{"formula": "(11-20)-oriented MgPb2SSe2 surface", "sg": "P3m1", "case": "8.2 Å film", "xc": "HSE06 hybrid DFT", "mean distance to the nearest neighbour [Å]": 2.653, "distance between the film's outermost nuclei [Å]": 6.745, "shortest distance between two atoms [Å]": 2.440}
{"formula": "Zr2Se3Te", "case": "2D slab", "xc": "r2SCAN+rVV10", "calculated widest gap near the Fermi level [eV]": 0.553, "calculated gap between filled and empty levels [eV]": 0.553}
{"formula": "Hf2Pd3In", "sg": "P-3m1", "xc": "SevenNet-0 (machine-learned potential)", "lowest optical phonon at the zone centre (negative if imaginary) [cm⁻¹]": 18.33}
{"formula": "(11-20)-oriented CoPt2Cu surface", "sg": "R3m", "case": "8.0 Å film", "xc": "AM05", "remark": "doubtful", "spin polarisation near the Fermi level [%]": -42.37}